compound	space group	method	energy relative to the P-1 structure [meV/atom]
Al2SiO5	Cmcm, orthorhombic	MACE-MPA-0 (machine-learned potential)	84.51